First-principles data

| Formula | Symmetry | System | Theory | Remark | Result |
|---|---|---|---|---|---|
| Hf2Zr2NbN5 | #107 | - | MACE-MPA-0 (machine-learned potential) | - | V/N 11.8 Å3/atom |
| MoVS3Se | #1 | Ta_Mo (next to 4 S and 2 Se), on 1 of 4 sublattice sites | r²SCAN | doubtful: it includes the strain energy of another functional's geometry | substitution energy E_sub -0.74 eV |
| Ag2GaBO4 | I-4 | (100) surface, 9.7 Å film | HSE03 | - | theoretical min. direct gap 2.213 eV |
| Pt3Cu8 | #12 | Al_Pt (next to 11 Cu and 1 Pt), on 1 of 9 sublattice sites | GGA-PBEsol | - | substitution energy E_sub -0.71 eV |
| AgCuAl(100) surface | #107 | 4.7 Å thick film | r²SCAN | - | mean NN distance 2.562 Å; film thickness t from the outermost nuclear positions 3.255 Å; shortest interatomic distance 2.475 Å |
| Zn3In2Ge3N8 | Pm | neutral N vacancy (site 6 of 8), 32-atom cell | r²SCAN | - | average outward relaxation of the first-neighbor shell around the defect -0.070 Å; maximum host-atom displacement 0.157 Å |
| ordered Mg0.25Zn0.75Pt | #139 | Cd_Zn (next to 4 Mg and 8 Pt), on 1 of 15 sublattice sites | MACE-MPA-0 (machine-learned potential) | - | substitution energy E_sub 0.62 eV |
| MnNi2Zn | #123 | neutral V_Ni, 32-atom cell, chemical potentials of the pure elements | r²SCAN | - | E_f 1.39 eV |
| LiFeO3(100) surface | #52 | 7.1 Å thick film | r²SCAN | not the ground state | net spin moment 0.60 Bohr magnetons per atom |
| beta-Co2As2O7 | C2/m | (110) surface, 5.0 Å film | HISS | - | ionization energy 8.81 eV |
| AgCu4(100) surface | #129 | 10.8 Å thick film | EAM (force field) | - | E_surf 1.29 J m-2 |
| Ba3FeSn2O9 | #164 | - | GGA-PBEsol | - | theoretical energy band gap 0.00 eV |